DFT results

Ca2Cu4Zn3Al (P-4m2) was studied in r2SCAN meta-GGA, where its calculated bandgap equals 0.00 eV.